Computed values

- amorphous oxide with a metal composition of In:Ga:Zn = 1:1:4, O atom (neighbours Ga at 1.82 Å (which has 4 O), Zn at 1.96 Å (3 O), In at 2.15 Å (5 O); 2.82 Å from the defect) at interstitial H (charge 0; as H on metal; nearest metals Zn at 1.7 Å, Zn at 1.7 Å, Zn at 3.3 Å, Ga at 3.4 Å and In at 3.5 Å): HSE06 on r2SCAN geometries (remark: a learned potential made the glass; the structure isn't a minimum in HSE06; this form is never the stable one in HSE06) Fermi contact coupling A_iso of ¹⁷O -6.8 MHz, smallest-magnitude principal value of the ¹⁷O hyperfine tensor 5.1 MHz, intermediate-magnitude principal component of the oxygen-17 hyperfine interaction 5.3 MHz, ¹⁷O hyperfine coupling A_zz (largest-magnitude principal value) -30.7 MHz
- non-crystalline Ga-Zn oxide of metal composition Ga:Zn = 1:5, O atom (neighbours Zn at 1.86 Å (which has 3 O), Zn at 1.91 Å (4 O), Zn at 1.97 Å (4 O); 2.17 Å from the defect) at an O vacancy holding one H (charge 0; as H on metal; the missing O was bonded to 1 Ga and 3 Zn; nearest metals Ga at 1.7 Å, Zn at 2.2 Å, Zn at 2.3 Å, Zn at 2.7 Å and Zn at 3.3 Å): r2SCAN (remark: not checked against measurements; a learned potential made the glass; it may ionize in a larger cell; this form is never the stable one in HSE06) Fermi contact coupling A_iso of ¹⁷O -37.6 MHz, smallest-magnitude principal value of the ¹⁷O hyperfine tensor -17.1 MHz, intermediate-magnitude principal component of the oxygen-17 hyperfine interaction -17.4 MHz, ¹⁷O hyperfine coupling A_zz (largest-magnitude principal value) -78.2 MHz
- amorphous oxide with a metal composition of In:Ga:Zn = 10:1:1, O atom (neighbours Ga at 1.86 Å (which has 4 O), In at 2.08 Å (3 O), In at 2.10 Å (4 O); 3.23 Å from the defect) at an O vacancy holding one H (charge 0; as H on metal; the missing O was bonded to 3 In; nearest metals In at 2.1 Å, In at 2.1 Å, In at 3.1 Å, In at 3.7 Å and Ga at 3.7 Å): HSE06 on r2SCAN geometries (remark: not checked against measurements; a learned potential made the glass; it may ionize in a larger cell; this form is never the stable one in HSE06) Fermi contact coupling A_iso of ¹⁷O -84.1 MHz, smallest-magnitude principal value of the ¹⁷O hyperfine tensor -76.7 MHz, intermediate-magnitude principal component of the oxygen-17 hyperfine interaction -77.1 MHz, ¹⁷O hyperfine coupling A_zz (largest-magnitude principal value) -98.7 MHz
- melt-quenched amorphous InGaZnO4 (quench rate 270 K/ps), O atom (neighbours Ga at 1.78 Å (which has 4 O), Zn at 1.93 Å (4 O), In at 2.21 Å (5 O); 4.03 Å from the defect) at an O vacancy holding one H (charge 0; as H on metal; the missing O was bonded to 1 In, 1 Ga and 2 Zn; nearest metals Ga at 1.8 Å, Zn at 2.1 Å, In at 2.4 Å, Zn at 2.6 Å and Ga at 2.6 Å): LAK on r2SCAN geometries (remark: not checked against measurements; a learned potential made the glass; this form is never the stable one in HSE06) Fermi contact coupling A_iso of ¹⁷O -27.4 MHz, smallest-magnitude principal value of the ¹⁷O hyperfine tensor -17.0 MHz, intermediate-magnitude principal component of the oxygen-17 hyperfine interaction -17.4 MHz, ¹⁷O hyperfine coupling A_zz (largest-magnitude principal value) -48.0 MHz
- non-crystalline In-Ga oxide of metal composition In:Ga = 1:2, O atom (neighbours Ga at 1.83 Å (which has 4 O), In at 2.09 Å (5 O), In at 2.23 Å (6 O); 2.51 Å from the defect) at an O vacancy holding two H (charge +1; as H2; the missing O was bonded to 4 Ga; nearest metals Ga at 1.9 Å, Ga at 2.2 Å, Ga at 2.3 Å, Ga at 2.3 Å and Ga at 3.3 Å): HSE06 on r2SCAN geometries (remark: not checked against measurements; a learned potential made the glass; this form is never the stable one in HSE06) Fermi contact coupling A_iso of ¹⁷O -56.1 MHz, smallest-magnitude principal value of the ¹⁷O hyperfine tensor -48.0 MHz, intermediate-magnitude principal component of the oxygen-17 hyperfine interaction -48.2 MHz, ¹⁷O hyperfine coupling A_zz (largest-magnitude principal value) -72.0 MHz
- amorphous oxide with a metal composition of In:Ga:Zn = 5:1:6, O atom (neighbours Zn at 2.11 Å (which has 4 O), In at 2.14 Å (5 O), In at 2.15 Å (4 O), In at 2.17 Å (6 O); 2.61 Å from the defect) at an O vacancy (charge +1; the missing O was bonded to 1 In and 3 Zn; nearest metals Zn at 1.8 Å, In at 2.0 Å, Zn at 2.5 Å, Zn at 2.8 Å and Zn at 3.7 Å): HSE06 on r2SCAN geometries (remark: not checked against measurements; a learned potential made the glass; it may ionize in a larger cell; this form is never the stable one in HSE06) Fermi contact coupling A_iso of ¹⁷O -74.4 MHz, smallest-magnitude principal value of the ¹⁷O hyperfine tensor -61.9 MHz, intermediate-magnitude principal component of the oxygen-17 hyperfine interaction -62.1 MHz, ¹⁷O hyperfine coupling A_zz (largest-magnitude principal value) -99.3 MHz
- non-crystalline In-Zn oxide of metal composition In:Zn = 1:2, O atom (neighbours Zn at 1.97 Å (which has 4 O), Zn at 2.14 Å (4 O), In at 2.25 Å (6 O), In at 2.34 Å (5 O), In at 2.62 Å (6 O); 2.53 Å from the defect) at interstitial H (charge 0; as H on metal; nearest metals Zn at 1.8 Å, Zn at 2.0 Å, In at 2.2 Å, Zn at 3.1 Å and Zn at 3.1 Å): HSE06 on r2SCAN geometries (remark: a learned potential made the glass; the structure isn't a minimum in HSE06; this form is never the stable one in HSE06) Fermi contact coupling A_iso of ¹⁷O -16.5 MHz, smallest-magnitude principal value of the ¹⁷O hyperfine tensor -0.2 MHz, intermediate-magnitude principal component of the oxygen-17 hyperfine interaction 0.2 MHz, ¹⁷O hyperfine coupling A_zz (largest-magnitude principal value) -49.5 MHz
- amorphous In-Ga-Zn oxide (In:Ga:Zn = 1:3:6), O atom (neighbours Zn at 1.99 Å (which has 4 O), In at 2.09 Å (5 O), Zn at 2.16 Å (4 O), Zn at 2.16 Å (5 O); 2.43 Å from the defect) at interstitial H (charge 0; as H on metal; nearest metals Zn at 1.7 Å, Zn at 1.7 Å, Ga at 2.5 Å, Zn at 2.9 Å and In at 3.4 Å): LAK on r2SCAN geometries (remark: a learned potential made the glass; the structure isn't a minimum in HSE06; this form is never the stable one in HSE06) Fermi contact coupling A_iso of ¹⁷O -39.9 MHz, smallest-magnitude principal value of the ¹⁷O hyperfine tensor -24.5 MHz, intermediate-magnitude principal component of the oxygen-17 hyperfine interaction -24.8 MHz, ¹⁷O hyperfine coupling A_zz (largest-magnitude principal value) -70.4 MHz
- amorphous oxide with a metal composition of In:Ga:Zn = 1:3:2, O atom (neighbours Ga at 1.85 Å (which has 4 O), Zn at 1.89 Å (4 O), In at 2.16 Å (4 O); 2.81 Å from the defect) at an O vacancy (charge +1; the missing O was bonded to 2 In and 2 Zn; nearest metals In at 2.0 Å, Zn at 2.1 Å, Zn at 2.3 Å, In at 2.8 Å and Zn at 3.2 Å): LAK on r2SCAN geometries (remark: not checked against measurements; a learned potential made the glass; this form is never the stable one in HSE06) Fermi contact coupling A_iso of ¹⁷O -109 MHz, smallest-magnitude principal value of the ¹⁷O hyperfine tensor -99.0 MHz, intermediate-magnitude principal component of the oxygen-17 hyperfine interaction -99.0 MHz, ¹⁷O hyperfine coupling A_zz (largest-magnitude principal value) -130 MHz
- amorphous oxide with a metal composition of In:Ga:Zn = 4:2:3, O atom (neighbours Ga at 1.81 Å (which has 3 O), In at 2.05 Å (6 O), In at 2.11 Å (5 O); 2.64 Å from the defect) at an O vacancy (charge +1; the missing O was bonded to 1 In, 1 Ga and 1 Zn; nearest metals Ga at 1.7 Å, Zn at 1.9 Å, In at 2.1 Å, In at 3.2 Å and Ga at 3.3 Å): HSE06 on r2SCAN geometries (remark: not checked against measurements; a learned potential made the glass; this form is never the stable one in HSE06) Fermi contact coupling A_iso of ¹⁷O -40.7 MHz, smallest-magnitude principal value of the ¹⁷O hyperfine tensor -26.2 MHz, intermediate-magnitude principal component of the oxygen-17 hyperfine interaction -26.9 MHz, ¹⁷O hyperfine coupling A_zz (largest-magnitude principal value) -69.0 MHz
- amorphous oxide with a metal composition of In:Ga:Zn = 2:3:1, O atom (neighbours Ga at 1.91 Å (which has 3 O), Zn at 1.99 Å (4 O), In at 2.09 Å (5 O), Zn at 2.10 Å (5 O); 2.51 Å from the defect) at an O vacancy (charge +1; the missing O was bonded to 1 In and 2 Ga; nearest metals Ga at 1.8 Å, Ga at 2.0 Å, In at 2.3 Å, Ga at 3.4 Å and Zn at 3.6 Å): HSE06 on r2SCAN geometries (remark: not checked against measurements; a learned potential made the glass; this form is never the stable one in HSE06) Fermi contact coupling A_iso of ¹⁷O -94.0 MHz, smallest-magnitude principal value of the ¹⁷O hyperfine tensor -80.0 MHz, intermediate-magnitude principal component of the oxygen-17 hyperfine interaction -80.0 MHz, ¹⁷O hyperfine coupling A_zz (largest-magnitude principal value) -121 MHz
- amorphous Ga-Zn oxide (Ga:Zn = 2:1), O atom (neighbours Ga at 1.88 Å (which has 4 O), Ga at 1.93 Å (3 O), Zn at 2.10 Å (5 O), Zn at 2.19 Å (4 O); 2.89 Å from the defect) at an O vacancy holding one H (charge 0; as H on metal; the missing O was bonded to 2 Ga and 1 Zn; nearest metals Ga at 1.7 Å, Ga at 2.1 Å, Zn at 2.2 Å, Ga at 3.1 Å and Ga at 3.3 Å): LAK on r2SCAN geometries (remark: not checked against measurements; a learned potential made the glass; it may ionize in a larger cell; this form is never the stable one in HSE06) Fermi contact coupling A_iso of ¹⁷O -81.0 MHz, smallest-magnitude principal value of the ¹⁷O hyperfine tensor -70.0 MHz, intermediate-magnitude principal component of the oxygen-17 hyperfine interaction -70.0 MHz, ¹⁷O hyperfine coupling A_zz (largest-magnitude principal value) -103 MHz
- amorphous oxide with a metal composition of In:Ga:Zn = 1:2:1, O atom (neighbours Ga at 1.86 Å (which has 4 O), Ga at 1.94 Å (5 O), Zn at 1.96 Å (4 O); 3.16 Å from the defect) at an O vacancy (charge +1; the missing O was bonded to 3 Ga; nearest metals Ga at 1.7 Å, Ga at 1.9 Å, Ga at 2.6 Å, Ga at 3.4 Å and Zn at 3.4 Å): HSE06 on r2SCAN geometries (remark: not checked against measurements; a learned potential made the glass; this form is never the stable one in HSE06) Fermi contact coupling A_iso of ¹⁷O -34.0 MHz, smallest-magnitude principal value of the ¹⁷O hyperfine tensor -22.4 MHz, intermediate-magnitude principal component of the oxygen-17 hyperfine interaction -22.5 MHz, ¹⁷O hyperfine coupling A_zz (largest-magnitude principal value) -57.1 MHz
- non-crystalline Ga-Zn oxide of metal composition Ga:Zn = 1:2, O atom (neighbours Ga at 1.85 Å (which has 4 O), Ga at 1.90 Å (3 O), Zn at 1.94 Å (5 O); 3.06 Å from the defect) at an O vacancy (charge +1; the missing O was bonded to 1 Ga and 3 Zn; nearest metals Ga at 2.0 Å, Zn at 2.2 Å, Zn at 2.3 Å, Zn at 2.7 Å and Zn at 3.3 Å): HSE06 on r2SCAN geometries (remark: not checked against measurements; a learned potential made the glass; this form is never the stable one in HSE06) Fermi contact coupling A_iso of ¹⁷O -62.8 MHz, smallest-magnitude principal value of the ¹⁷O hyperfine tensor -53.3 MHz, intermediate-magnitude principal component of the oxygen-17 hyperfine interaction -53.3 MHz, ¹⁷O hyperfine coupling A_zz (largest-magnitude principal value) -81.7 MHz
- amorphous In-Ga-Zn oxide (In:Ga:Zn = 1:4:1), O atom (neighbours Ga at 1.93 Å (which has 5 O), Ga at 1.96 Å (3 O), In at 2.19 Å (5 O); 2.74 Å from the defect) at an O vacancy holding two H (charge +1; as H2; the missing O was bonded to 3 Ga; nearest metals Ga at 1.9 Å, Ga at 2.4 Å, Ga at 2.8 Å, Ga at 3.0 Å and Ga at 3.2 Å): LAK on r2SCAN geometries (remark: not checked against measurements; a learned potential made the glass; this form is never the stable one in HSE06) Fermi contact coupling A_iso of ¹⁷O -68.9 MHz, smallest-magnitude principal value of the ¹⁷O hyperfine tensor -58.9 MHz, intermediate-magnitude principal component of the oxygen-17 hyperfine interaction -59.3 MHz, ¹⁷O hyperfine coupling A_zz (largest-magnitude principal value) -88.5 MHz
- Ga2O3 (amorphous), O atom (neighbours Ga at 1.89 Å (which has 4 O), Ga at 1.89 Å (4 O), Ga at 1.90 Å (3 O); 5.6 Å from the defect) at an O vacancy holding one H (charge 0; as H on metal; the missing O was bonded to 3 Ga; nearest metals Ga at 1.7 Å, Ga at 1.8 Å, Ga at 2.4 Å, Ga at 3.0 Å and Ga at 3.2 Å): r2SCAN (remark: not checked against measurements; a learned potential made the glass; this form is never the stable one in HSE06) Fermi contact coupling A_iso of ¹⁷O -107 MHz, smallest-magnitude principal value of the ¹⁷O hyperfine tensor -85.0 MHz, intermediate-magnitude principal component of the oxygen-17 hyperfine interaction -85.0 MHz, ¹⁷O hyperfine coupling A_zz (largest-magnitude principal value) -152 MHz
- non-crystalline In-Ga oxide of metal composition In:Ga = 1:5, O atom (neighbours Ga at 1.86 Å (which has 4 O), In at 2.12 Å (5 O), In at 2.28 Å (6 O), In at 2.56 Å (6 O); 2.75 Å from the defect) at an O vacancy (charge +1; the missing O was bonded to 2 In and 2 Ga; nearest metals Ga at 2.1 Å, In at 2.2 Å, In at 2.2 Å, Ga at 2.6 Å and Ga at 3.1 Å): HSE06 on r2SCAN geometries (remark: not checked against measurements; a learned potential made the glass; this form is never the stable one in HSE06) Fermi contact coupling A_iso of ¹⁷O -83.8 MHz, smallest-magnitude principal value of the ¹⁷O hyperfine tensor -75.6 MHz, intermediate-magnitude principal component of the oxygen-17 hyperfine interaction -76.1 MHz, ¹⁷O hyperfine coupling A_zz (largest-magnitude principal value) -99.6 MHz
- amorphous Ga-Zn oxide (Ga:Zn = 5:1), O atom (neighbours Ga at 1.89 Å (which has 4 O), Ga at 1.94 Å (4 O), Zn at 2.01 Å (4 O); 2.6 Å from the defect) at an O vacancy holding one H (charge 0; as H on metal; the missing O was bonded to 3 Ga; nearest metals Ga at 1.6 Å, Ga at 1.7 Å, Ga at 1.9 Å, Zn at 3.2 Å and Ga at 3.3 Å): r2SCAN (remark: not checked against measurements; a learned potential made the glass; this form is never the stable one in HSE06) Fermi contact coupling A_iso of ¹⁷O -195 MHz, smallest-magnitude principal value of the ¹⁷O hyperfine tensor -177 MHz, intermediate-magnitude principal component of the oxygen-17 hyperfine interaction -178 MHz, ¹⁷O hyperfine coupling A_zz (largest-magnitude principal value) -228 MHz
- amorphous In-Ga oxide (In:Ga = 3:1), O atom (neighbours In at 2.04 Å (which has 4 O), In at 2.12 Å (5 O), In at 2.22 Å (6 O); 2.57 Å from the defect) at an O vacancy (charge +1; the missing O was bonded to 3 In and 1 Ga; nearest metals Ga at 1.9 Å, In at 2.1 Å, In at 2.4 Å, In at 2.5 Å and In at 3.7 Å): r2SCAN (remark: not checked against measurements; a learned potential made the glass; this form is never the stable one in HSE06) Fermi contact coupling A_iso of ¹⁷O -52.0 MHz, smallest-magnitude principal value of the ¹⁷O hyperfine tensor -39.8 MHz, intermediate-magnitude principal component of the oxygen-17 hyperfine interaction -40.1 MHz, ¹⁷O hyperfine coupling A_zz (largest-magnitude principal value) -76.0 MHz